Computed values

We ran r2SCAN+rVV10 on a-As–Se (12 at.% As and 88 at.% Se) (remark: a learned potential made the glass) and found that its electronic dielectric constant is 7.51 and its static dielectric constant is 9.59.
When a-Ge–Si–Te–Se (17 at.% Ge, 14 at.% Si, 12 at.% Te and 57 at.% Se) is calculated with r2SCAN+rVV10 (remark: a learned potential made the glass), the electronic dielectric constant is 5.97 and the static dielectric constant is 8.16.
When a-SiBAlOx (Si:B:Al = 67:19:14) is calculated with r2SCAN+rVV10 (remark: a learned potential made the glass; the cells have voids), the electronic dielectric constant is 2.14 and the static dielectric constant is 3.91.
When a-TaLaNbHfOx (Ta:La:Nb:Hf = 55:18:16:11) is calculated with r2SCAN+rVV10 (remark: a learned potential made the glass), the electronic dielectric constant is 4.30 and the static dielectric constant is 21.4.
When a-HfLaSiOx (Hf:La:Si = 60:30:10) is calculated with r2SCAN+rVV10 (remark: a learned potential made the glass), the electronic dielectric constant is 4.10 and the static dielectric constant is 19.5.
When a-SnInSiZnOx (Sn:In:Si:Zn = 57:20:14:9) is calculated with r2SCAN+rVV10 (remark: a learned potential made the glass), the electronic dielectric constant is 3.96 and the static dielectric constant is 14.1.
When a-TiWNbOx (Ti:W:Nb = 66:22:12) is calculated with r2SCAN+rVV10 (remark: a learned potential made the glass), the electronic dielectric constant is 4.97 and the static dielectric constant is 25.3.
We ran r2SCAN+rVV10 on amorphous aluminum silicon oxide (Si/(Al+Si) = 0.2) (remark: a learned potential made the glass) and found that its electronic dielectric constant is 2.71 and its static dielectric constant is 7.71.
We ran r2SCAN+rVV10 on a-SnZrMgGaOx (Sn:Zr:Mg:Ga = 36:26:20:18) (remark: a learned potential made the glass) and found that its electronic dielectric constant is 3.94 and its static dielectric constant is 16.0.
We ran r2SCAN+rVV10 on a-Zn-In-Sn-O (cation ratio Zn:In:Sn = 48:39:13) (remark: a learned potential made the glass) and found that its electronic dielectric constant is 4.47 and its static dielectric constant is 15.4.
When a-Si-B-O-N (cation ratio Si:B = 95:5, N/(N+O) = 0.05) is calculated with r2SCAN+rVV10 (remark: a learned potential made the glass; the cells have voids), the electronic dielectric constant is 2.22 and the static dielectric constant is 3.92.
We ran r2SCAN+rVV10 on amorphous As13Se87 (remark: a learned potential made the glass) and found that its electronic dielectric constant is 7.57 and its static dielectric constant is 9.11.
We ran r2SCAN+rVV10 on amorphous aluminum boron oxide (Al₀.₇₁B₀.₂₉O₁.₅) (remark: a learned potential made the glass) and found that its electronic dielectric constant is 2.70 and its static dielectric constant is 7.34.
When amorphous Si60B40 oxynitride with 50% N is calculated with r2SCAN+rVV10 (remark: a learned potential made the glass), the electronic dielectric constant is 2.94 and the static dielectric constant is 5.29.
When a-Hf-Al-Zr-O-N (cation ratio Hf:Al:Zr = 77:15:8, N/(N+O) = 0.22) is calculated with r2SCAN+rVV10 (remark: a learned potential made the glass), the electronic dielectric constant is 4.91 and the static dielectric constant is 21.7.
When amorphous In6Ge5Se89 is calculated with r2SCAN+rVV10 (remark: a learned potential made the glass), the electronic dielectric constant is 8.09 and the static dielectric constant is 11.6.
We ran r2SCAN+rVV10 on a-Ge–Si–Te–Se (44 at.% Ge, 23 at.% Si, 20 at.% Te and 13 at.% Se) (remark: a learned potential made the glass) and found that its electronic dielectric constant is 15.5 and its static dielectric constant is 22.9.
We ran r2SCAN+rVV10 on amorphous As40S50Se10 (remark: a learned potential made the glass) and found that its electronic dielectric constant is 6.65 and its static dielectric constant is 9.58.
We ran r2SCAN+rVV10 on amorphous Hf54Bi28Si18 oxide (remark: a learned potential made the glass) and found that its electronic dielectric constant is 4.25 and its static dielectric constant is 20.3.
We ran r2SCAN+rVV10 on amorphous Zr67Y26Si7 oxynitride with 36% N (remark: a learned potential made the glass) and found that its electronic dielectric constant is 5.53 and its static dielectric constant is 26.2.
When amorphous Si71B20Al9 oxynitride with 20% N is calculated with r2SCAN+rVV10 (remark: a learned potential made the glass), the electronic dielectric constant is 2.44 and the static dielectric constant is 4.59.
We ran r2SCAN+rVV10 on a-TaTiOx (Ta:Ti = 50:50) (remark: a learned potential made the glass) and found that its electronic dielectric constant is 4.94 and its static dielectric constant is 25.0.
When amorphous aluminum titanium lanthanum oxide (Ti/(Al+Ti+La) = 0.14, La/(Al+Ti+La) = 0.07) is calculated with r2SCAN+rVV10 (remark: a learned potential made the glass), the electronic dielectric constant is 3.29 and the static dielectric constant is 12.1.
When a-AlTaZrSiOx (Al:Ta:Zr:Si = 40:37:18:5) is calculated with r2SCAN+rVV10 (remark: a learned potential made the glass), the electronic dielectric constant is 3.73 and the static dielectric constant is 13.5.
When a-TaLaHfOx (Ta:La:Hf = 37:36:27) is calculated with r2SCAN+rVV10 (remark: a learned potential made the glass), the electronic dielectric constant is 4.24 and the static dielectric constant is 21.5.
We ran r2SCAN+rVV10 on a-Zr-Hf-Y-O-N (cation ratio Zr:Hf:Y = 45:34:21, N/(N+O) = 0.08) (remark: a learned potential made the glass) and found that its electronic dielectric constant is 4.64 and its static dielectric constant is 23.1.
We ran r2SCAN+rVV10 on amorphous La88Ti12 oxide (remark: a learned potential made the glass) and found that its electronic dielectric constant is 4.39 and its static dielectric constant is 27.0.
When a-TaBiTiBaOx (Ta:Bi:Ti:Ba = 58:19:16:7) is calculated with r2SCAN+rVV10 (remark: a learned potential made the glass), the electronic dielectric constant is 4.48 and the static dielectric constant is 24.8.
We ran r2SCAN+rVV10 on amorphous lanthanum yttrium aluminum oxide (La₀.₇₃Y₀.₁₈Al₀.₀₉O₁.₅) (remark: a learned potential made the glass) and found that its electronic dielectric constant is 4.16 and its static dielectric constant is 24.6.
When amorphous Si43La24Nb19Al14 oxide is calculated with r2SCAN+rVV10 (remark: a learned potential made the glass), the electronic dielectric constant is 3.25 and the static dielectric constant is 12.9.
We ran r2SCAN+rVV10 on amorphous Zn65In25Sn10 oxide (remark: a learned potential made the glass) and found that its electronic dielectric constant is 4.46 and its static dielectric constant is 14.5.
We ran r2SCAN+rVV10 on amorphous Ti39Hf31Zr19Nb11 oxide (remark: a learned potential made the glass) and found that its electronic dielectric constant is 4.92 and its static dielectric constant is 24.2.